{"formula": "Mn2FeGa3", "sg": "Cmce", "case": "(010) facet", "xc": "r²SCAN", "surface energy per unit area [J m-2]": 1.4}
{"formula": "Ho2CdGe2", "sg": "P4/mbm", "case": "(110) surface", "xc": "r²SCAN", "surface energy per unit area [J m-2]": 1.3}
{"formula": "HfSn15H64", "sg": "P1", "case": "(100) facet", "xc": "r²SCAN+rVV10", "surface energy per unit area [J m-2]": 0.1}
{"formula": "CNSOF5", "sg": "Pnma", "case": "(102) surface", "xc": "r²SCAN+rVV10", "surface energy per unit area [J m-2]": 0.1}